Relaxed structures from a DFT study of the Al vacancy at the As core of the 30° Shockley partial in AlAs (F-43m)

They can include metastable forms and reference structures, such as a clean host or a free molecule. Learned potentials proposed many of the starting structures, and made any amorphous part.

The defect in the dipole's cell (Al287As288, charge +3), relaxed in r2SCAN:
575
Lattice="21.4726 -19.6914 0.9582 20.3661 19.6914 -0.876 0 0 16.0645" pbc="T T T"
As 12.515 9.404 -0.376
Al 14.851 10.218 -0.256
Al 28.772 10.244 -0.303
As 17.218 6.143 -0.206
As 24.189 6.136 -0.166
Al 19.543 6.955 -0.169
Al 26.494 6.96 -0.223
As 19.516 9.412 -0.186
As 26.468 9.415 -0.227
Al 21.836 10.226 -0.179
As 14.877 12.686 -0.234
Al 17.211 13.501 -0.157
Al 24.154 13.504 -0.177
As 21.948 2.857 -0.085
Al 17.297 3.691 -0.138
Al 24.252 3.681 -0.109
As 21.841 12.687 -0.145
As 17.275 15.966 -0.071
As 24.19 15.967 -0.092
As 12.933 -0.427 0.049
Al 22.079 0.403 0.041
Al 19.611 16.801 -0.044
Al 15.221 0.44 0.075
Al 26.917 -2.876 0.235
Al 13.018 -2.898 0.29
As 29.343 -6.965 0.386
As 10.743 -3.804 0.445
As 31.69 -3.617 0.377
Al 10.739 -6.26 0.476
Al 31.671 -6.115 0.478
As 8.405 -6.996 0.602
Al 6.127 -2.904 0.689
Al 34.053 -2.904 0.781
As 6.321 -0.434 0.853
Al 4.005 0.422 0.968
As 34.326 -0.432 1.106
As 41.273 -0.426 1.068
Al 38.979 0.42 1.121
As 4.25 2.875 1.207
Al 6.593 3.703 1.234
Al 34.608 3.786 1.434
As 6.656 6.152 1.369
Al 32.259 0.668 1.523
As 34.596 6.22 1.497
Al 9.007 6.915 1.539
As 11.429 2.715 1.628
As 32.282 3.045 1.645
Al 11.348 10.243 1.609
As 13.684 6.088 1.704
Al 29.953 7.009 1.669
As 29.943 9.455 1.687
Al 13.782 3.619 1.781
Al 27.697 3.707 1.829
As 20.707 6.134 1.847
As 27.661 6.158 1.783
Al 16.025 6.928 1.789
Al 23.022 6.95 1.84
As 16.013 9.394 1.764
As 22.992 9.407 1.827
Al 18.344 10.215 1.819
Al 25.305 10.216 1.79
As 25.289 12.676 1.823
As 11.366 0.193 1.861
As 18.462 2.862 1.892
As 25.415 2.858 1.908
Al 20.779 3.68 1.909
As 18.363 12.68 1.851
Al 20.686 13.502 1.872
Al 23.058 16.803 1.937
Al 25.574 0.406 2.034
As 20.741 15.965 1.955
As 16.319 -0.419 2.095
As 23.272 -0.422 2.054
As 30.196 -0.413 2.052
Al 18.622 0.412 2.052
As 18.768 -16.812 2.196
Al 21.088 -15.981 2.162
As 21.148 -13.523 2.242
Al 21.148 -6.147 2.249
As 21.089 -3.69 2.18
Al 16.454 -2.875 2.202
Al 23.405 -2.877 2.19
Al 16.547 -12.674 2.296
Al 23.472 -12.703 2.251
As 16.538 -10.225 2.325
As 23.496 -10.244 2.281
Al 18.855 -9.415 2.281
Al 25.824 -9.431 2.325
As 18.83 -6.96 2.264
As 25.821 -6.967 2.299
Al 14.193 -6.17 2.345
As 14.152 -3.711 2.29
As 28.119 -3.686 2.284
Al 30.453 -2.879 2.337
Al 28.15 -6.158 2.371
As 30.499 -10.297 2.467
Al 11.895 -9.443 2.461
As 11.883 -6.989 2.494
As 32.839 -6.963 2.519
Al 9.57 -3.424 2.498
Al 7.231 -6.233 2.627
Al 35.181 -6.179 2.721
As 7.213 -3.744 2.696
As 35.231 -3.703 2.802
Al 37.588 -2.895 2.896
Al 7.053 0.569 2.935
As 2.862 -0.423 2.968
Al 0.561 0.421 3.019
As 37.767 -0.427 3.096
Al 35.501 0.466 3.151
As 7.8 2.847 3.268
As 35.677 2.907 3.429
Al 33.443 7.002 3.532
Al 10.215 3.532 3.61
As 10.183 6.022 3.569
As 12.51 9.392 3.639
Al 31.087 3.796 3.679
As 31.12 6.226 3.666
Al 12.51 6.912 3.691
Al 28.776 10.239 3.708
As 14.952 2.848 3.834
As 17.209 6.127 3.811
As 24.188 6.137 3.847
Al 19.536 6.945 3.847
Al 26.492 6.964 3.795
As 19.511 9.403 3.83
As 26.469 9.418 3.79
Al 14.844 10.217 3.76
Al 21.831 10.218 3.84
As 14.866 12.69 3.782
As 21.948 2.856 3.927
As 28.845 2.892 3.851
Al 17.285 3.673 3.883
Al 24.248 3.683 3.907
As 21.837 12.68 3.872
Al 17.201 13.501 3.858
Al 24.15 13.494 3.852
As 17.255 15.967 3.944
As 24.188 15.959 3.925
Al 15.082 0.406 4.045
Al 22.098 0.403 4.044
Al 28.997 0.455 4.032
Al 19.588 16.8 3.971
As 12.726 -0.413 4.067
As 19.802 -0.421 4.053
As 26.731 -0.428 4.073
As 22.226 -16.812 4.166
Al 17.635 -15.971 4.219
Al 24.555 -15.982 4.177
As 17.615 -3.698 4.208
As 24.587 -3.696 4.22
Al 19.922 -2.875 4.178
As 17.675 -13.515 4.294
As 24.627 -13.526 4.262
Al 19.995 -12.696 4.257
Al 26.957 -12.711 4.326
As 20.007 -10.238 4.287
As 26.994 -10.248 4.346
Al 15.382 -9.428 4.347
Al 22.329 -9.424 4.285
As 15.361 -6.976 4.336
As 22.313 -6.965 4.266
Al 17.672 -6.153 4.274
Al 24.637 -6.157 4.293
Al 12.989 -2.868 4.27
Al 26.909 -2.885 4.261
As 13.07 -10.25 4.436
As 29.34 -6.968 4.405
As 31.688 -3.628 4.414
Al 29.331 -9.448 4.45
Al 10.71 -6.2 4.518
Al 31.669 -6.127 4.501
As 8.398 -6.996 4.622
As 10.691 -3.689 4.58
Al 6.13 -2.929 4.774
Al 34.049 -2.897 4.81
As 6.324 -0.462 4.962
Al 3.994 0.422 5.001
As 34.299 -0.42 5.132
As 41.203 -0.424 5.075
Al 38.909 0.422 5.136
As 4.249 2.872 5.223
Al 6.594 3.689 5.301
As 6.658 6.144 5.377
Al 34.597 3.783 5.478
As 34.591 6.217 5.53
Al 9.01 6.907 5.551
Al 11.348 10.242 5.624
Al 32.245 0.669 5.674
As 11.402 2.774 5.7
As 32.269 3.048 5.684
As 13.695 6.111 5.727
Al 29.946 7.011 5.69
As 29.941 9.452 5.698
Al 13.75 3.65 5.809
As 27.654 6.159 5.799
Al 16.032 6.939 5.805
As 16.017 9.402 5.777
As 22.988 9.399 5.844
Al 18.346 10.218 5.834
Al 25.3 10.208 5.81
As 25.289 12.662 5.845
As 18.467 2.857 5.906
As 25.401 2.857 5.923
Al 20.781 3.675 5.926
Al 27.68 3.71 5.863
As 20.707 6.129 5.861
Al 23.021 6.944 5.857
As 18.361 12.681 5.863
Al 20.683 13.501 5.887
As 16.319 -0.425 6.032
Al 18.622 0.406 6.031
As 20.73 15.963 5.963
Al 23.044 16.8 5.955
As 23.243 -0.428 6.071
As 30.169 -0.423 6.079
Al 25.533 0.404 6.055
As 18.747 -16.813 6.216
Al 21.07 -15.979 6.181
As 21.083 -3.695 6.202
Al 16.449 -2.877 6.202
Al 23.397 -2.882 6.209
Al 11.641 0.367 6.2
As 21.138 -13.522 6.259
Al 16.542 -12.678 6.32
Al 23.462 -12.7 6.27
As 23.491 -10.241 6.297
Al 18.852 -9.417 6.301
Al 25.819 -9.432 6.345
As 18.826 -6.963 6.286
As 25.816 -6.969 6.318
Al 14.198 -6.169 6.342
Al 21.144 -6.151 6.269
As 14.147 -3.709 6.266
As 28.11 -3.69 6.307
As 16.535 -10.228 6.35
Al 28.145 -6.161 6.392
Al 30.443 -2.885 6.376
As 30.5 -10.304 6.475
Al 11.901 -9.469 6.454
As 11.902 -7.025 6.468
As 32.838 -6.966 6.539
Al 7.229 -6.234 6.658
Al 35.176 -6.167 6.742
As 7.218 -3.786 6.75
Al 9.511 -3.014 6.676
As 35.217 -3.689 6.834
Al 37.576 -2.889 6.918
As 2.816 -0.425 6.966
Al 0.528 0.425 7.007
Al 7.356 0.463 7.035
As 37.73 -0.422 7.128
As 9.526 -0.603 7.247
Al 35.446 0.452 7.247
As 7.78 2.873 7.312
As 35.662 2.9 7.467
Al 10.174 3.61 7.631
As 10.177 6.083 7.601
Al 33.43 7.016 7.564
Al 31.079 3.806 7.726
As 31.108 6.238 7.683
Al 12.512 6.937 7.709
As 12.515 9.411 7.656
Al 28.769 10.228 7.725
As 14.973 2.855 7.838
As 17.22 6.139 7.826
Al 26.49 6.953 7.821
As 19.514 9.407 7.845
As 26.464 9.405 7.808
Al 14.85 10.226 7.773
As 14.873 12.694 7.792
As 21.946 2.853 7.948
As 28.835 2.889 7.863
Al 17.294 3.686 7.894
Al 24.249 3.676 7.934
As 24.186 6.13 7.867
Al 19.544 6.95 7.863
Al 21.833 10.22 7.856
As 21.832 12.679 7.887
Al 17.207 13.505 7.872
Al 24.144 13.494 7.866
As 24.164 15.953 7.942
Al 28.948 0.445 8.041
As 17.265 15.968 7.953
Al 19.596 16.803 7.987
As 12.993 -0.469 8.084
As 19.768 -0.418 8.07
As 26.684 -0.429 8.074
Al 15.242 0.414 8.05
Al 22.076 0.399 8.067
As 22.218 -16.81 8.175
Al 17.615 -15.974 8.243
Al 24.548 -15.977 8.194
As 17.598 -3.69 8.224
As 24.576 -3.7 8.237
Al 19.908 -2.872 8.195
As 17.67 -13.517 8.316
As 24.625 -13.522 8.273
Al 19.989 -12.697 8.278
Al 26.961 -12.719 8.344
As 20.004 -10.24 8.306
Al 22.325 -9.426 8.304
As 22.309 -6.968 8.284
Al 24.632 -6.159 8.312
Al 17.661 -6.147 8.292
Al 13.021 -2.927 8.295
Al 26.895 -2.882 8.282
As 26.995 -10.254 8.361
Al 15.371 -9.418 8.366
As 15.347 -6.963 8.355
As 29.341 -6.971 8.42
As 31.693 -3.624 8.437
As 13.056 -10.229 8.464
Al 29.332 -9.45 8.463
Al 10.744 -6.312 8.509
Al 31.668 -6.117 8.518
As 10.784 -3.9 8.511
As 8.404 -7.021 8.635
Al 6.092 -2.902 8.771
Al 34.046 -2.829 8.845
As 6.135 -0.432 8.925
Al 3.898 0.451 9.012
As 41.235 -0.423 9.091
Al 38.943 0.418 9.137
As 34.185 -0.369 9.2
As 4.233 2.891 9.24
Al 6.592 3.692 9.317
As 6.654 6.149 9.405
Al 34.544 3.77 9.508
As 34.588 6.212 9.549
Al 9.001 6.935 9.578
Al 11.349 10.254 9.643
As 11.449 2.821 9.675
As 32.237 3.029 9.683
As 13.713 6.139 9.737
Al 29.944 7.023 9.711
As 29.939 9.463 9.72
As 9.599 -0.611 9.787
Al 13.773 3.683 9.807
As 27.659 6.15 9.821
Al 16.045 6.955 9.819
As 16.025 9.415 9.792
Al 25.306 10.22 9.824
As 18.467 2.862 9.924
As 25.415 2.856 9.948
Al 20.781 3.679 9.944
Al 27.706 3.694 9.898
As 20.711 6.134 9.879
Al 23.025 6.949 9.875
As 22.994 9.406 9.86
Al 18.353 10.227 9.851
As 18.365 12.688 9.881
As 25.301 12.675 9.854
Al 20.687 13.507 9.904
As 30.078 -0.438 10.015
Al 11.8 0.405 10.02
As 20.734 15.968 9.984
Al 23.05 16.805 9.973
As 16.328 -0.415 10.107
As 23.242 -0.426 10.093
Al 18.627 0.411 10.078
Al 25.539 0.402 10.082
As 18.751 -16.815 10.227
Al 21.068 -15.979 10.196
As 21.077 -3.692 10.217
Al 16.449 -2.87 10.232
Al 23.392 -2.88 10.227
As 21.141 -13.523 10.275
Al 16.533 -12.676 10.339
Al 23.465 -12.703 10.287
As 23.491 -10.245 10.314
Al 18.849 -9.415 10.318
As 18.823 -6.959 10.302
As 25.81 -6.975 10.332
Al 21.14 -6.148 10.285
As 14.152 -3.709 10.319
As 28.094 -3.705 10.32
Al 32.207 0.675 10.338
As 16.532 -10.223 10.366
Al 25.818 -9.435 10.359
Al 14.189 -6.164 10.374
Al 28.139 -6.167 10.405
Al 9.572 -3.012 10.437
Al 30.411 -2.853 10.366
As 30.498 -10.282 10.498
Al 11.896 -9.446 10.501
As 11.889 -7.004 10.532
As 32.842 -6.956 10.554
Al 7.24 -6.205 10.655
Al 35.184 -6.167 10.75
As 7.261 -3.755 10.713
As 35.242 -3.699 10.829
Al 7.5 0.41 10.802
Al 37.596 -2.888 10.93
As 2.817 -0.423 11.012
As 37.811 -0.43 11.131
Al 0.535 0.425 11.05
Al 35.518 0.388 11.198
As 7.825 2.824 11.296
As 35.668 2.863 11.462
Al 10.196 3.604 11.613
As 10.185 6.082 11.608
Al 33.433 7.019 11.576
Al 31.138 3.839 11.726
As 31.107 6.268 11.707
Al 12.517 6.94 11.72
As 12.518 9.414 11.672
Al 28.776 10.255 11.742
As 17.22 6.14 11.842
Al 26.497 6.965 11.832
As 26.472 9.421 11.823
Al 14.853 10.229 11.789
As 14.875 12.695 11.808
As 14.961 2.865 11.851
As 28.892 2.864 11.884
Al 17.288 3.684 11.91
Al 24.254 3.68 11.948
As 24.192 6.137 11.884
Al 19.544 6.953 11.88
As 19.519 9.412 11.862
Al 21.839 10.229 11.871
As 21.848 12.69 11.902
Al 17.208 13.506 11.891
Al 24.163 13.511 11.875
As 24.216 15.974 11.946
As 21.95 2.857 11.965
As 17.267 15.969 11.977
Al 19.599 16.803 12.007
As 12.816 -0.427 12.12
As 19.786 -0.416 12.101
As 26.699 -0.427 12.112
Al 15.123 0.419 12.077
Al 22.089 0.404 12.093
Al 28.993 0.391 12.058
As 22.218 -16.808 12.192
Al 24.547 -15.975 12.21
As 17.605 -3.687 12.246
Al 19.914 -2.87 12.217
Al 17.607 -15.982 12.251
As 17.673 -13.522 12.327
As 24.627 -13.519 12.295
Al 19.99 -12.699 12.292
As 20.005 -10.241 12.321
Al 22.326 -9.426 12.32
As 22.309 -6.967 12.3
Al 24.632 -6.158 12.327
Al 17.665 -6.143 12.311
As 24.575 -3.7 12.254
Al 12.961 -2.877 12.299
Al 26.894 -2.879 12.294
Al 26.96 -12.705 12.36
As 26.997 -10.242 12.378
Al 15.378 -9.411 12.386
As 15.352 -6.958 12.377
As 29.348 -6.959 12.436
As 31.707 -3.598 12.428
As 13.069 -10.232 12.484
Al 29.334 -9.438 12.485
Al 10.695 -6.139 12.517
Al 31.674 -6.095 12.527
As 10.66 -3.665 12.527
As 8.401 -6.985 12.648
Al 6.165 -2.885 12.756
Al 34.086 -2.866 12.839
As 6.395 -0.424 12.861
Al 32.29 0.675 12.938
Al 4.077 0.42 12.972
As 41.24 -0.425 13.129
As 34.429 -0.447 13.238
Al 38.95 0.418 13.169
As 4.261 2.874 13.238
Al 6.609 3.681 13.288
As 6.663 6.141 13.403
Al 34.579 3.778 13.49
As 34.602 6.218 13.556
Al 9.008 6.921 13.588
As 11.424 2.816 13.683
As 32.295 3.006 13.698
Al 29.947 7.031 13.727
As 29.939 9.473 13.739
Al 11.349 10.251 13.657
Al 13.754 3.672 13.818
As 13.708 6.131 13.753
As 27.662 6.154 13.832
Al 16.04 6.952 13.833
As 16.024 9.413 13.809
Al 25.308 10.227 13.838
As 18.465 2.863 13.938
Al 27.713 3.696 13.87
As 20.711 6.136 13.896
Al 23.025 6.952 13.889
As 22.996 9.41 13.876
Al 18.353 10.227 13.866
As 18.37 12.689 13.896
As 25.307 12.685 13.872
Al 20.694 13.51 13.916
As 25.421 2.859 13.96
Al 20.781 3.679 13.958
As 20.754 15.973 13.997
Al 23.076 16.808 13.972
As 16.291 -0.413 14.105
As 23.253 -0.423 14.12
As 30.306 -0.36 14.062
Al 11.608 0.392 14.097
Al 18.606 0.41 14.085
Al 25.55 0.405 14.101
As 18.756 -16.813 14.239
Al 21.075 -15.98 14.211
As 21.083 -3.69 14.236
Al 16.437 -2.866 14.242
Al 23.398 -2.878 14.243
As 21.145 -13.522 14.292
Al 16.544 -12.672 14.348
Al 23.468 -12.699 14.304
As 23.496 -10.24 14.331
Al 18.855 -9.413 14.334
As 18.827 -6.957 14.319
As 25.823 -6.963 14.348
Al 21.145 -6.146 14.302
As 14.128 -3.683 14.313
As 28.128 -3.677 14.326
As 16.539 -10.221 14.382
Al 25.824 -9.426 14.376
Al 14.185 -6.146 14.385
Al 28.153 -6.146 14.417
Al 30.449 -2.809 14.361
As 30.501 -10.291 14.515
Al 11.892 -9.428 14.49
As 11.878 -6.974 14.49
As 32.841 -6.957 14.565
Al 9.54 -2.847 14.597
Al 7.247 -6.19 14.674
As 7.268 -3.738 14.744
Al 35.186 -6.182 14.772
As 35.244 -3.716 14.854
Al 7.519 0.436 14.917
Al 37.596 -2.892 14.952
As 2.907 -0.418 14.98
Al 0.594 0.419 15.05
As 9.672 -0.514 15.158
As 37.819 -0.433 15.176
Al 35.557 0.45 15.215
As 7.775 2.864 15.313
As 35.692 2.899 15.471
Al 10.152 3.574 15.606
As 10.184 6.059 15.635
Al 33.436 7.028 15.574
Al 31.117 3.796 15.685
As 31.122 6.232 15.711
Al 12.511 6.927 15.735
As 14.974 2.866 15.859
As 28.868 2.894 15.894
Al 29.049 0.45 16.01
As 19.769 -0.415 16.113
As 26.765 -0.419 16.113
As 22.235 -16.812 16.205
Al 24.566 -15.988 16.21
Al 19.91 -2.869 16.23
Al 17.637 -15.971 16.267
As 17.682 -13.515 16.342
As 24.634 -13.53 16.307
Al 19.999 -12.694 16.307
As 20.012 -10.237 16.336
Al 22.333 -9.421 16.335
As 22.319 -6.963 16.315
Al 24.642 -6.151 16.341
Al 17.661 -6.144 16.324
As 17.598 -3.687 16.256
As 24.594 -3.691 16.267
Al 26.967 -12.719 16.364
As 26.998 -10.253 16.392
Al 15.374 -9.413 16.395
As 15.345 -6.957 16.386
As 13.055 -10.214 16.489
Al 29.333 -9.446 16.499
